Calculated properties

tetragonal sodium thioarsenate in P-421c, at 3 gigapascals; PBEsol; calculated VBM–CBM gap: 1.13 eV